Within WC, In4Co [No. 139] is found to have a volume of 21.5 Å^3/atom.
Within r2SCAN, Ca3CuAl3Ge2 [No. 189] is found to have a volume of 20.2 Å^3/atom.
ordered PbSi0.5Ge1.5 [No. 8] (at 4 GPa) was studied in PET-OMat-S (machine-learned potential), where its volume equals 26.8 Å^3/atom.
Ba2LaTaSe6 [No. 148] was studied in PBEsol, where its volume equals 29.7 Å^3/atom.